First-principles data

the reaction CHC(CH)O* + O* → CHC(C)O* + OH* on Ru(10-15) by rev-vdW-DF2 (remark: this method missed its lab check) → activation energy Ea (reference: reactants adsorbed separately) 1.58 eV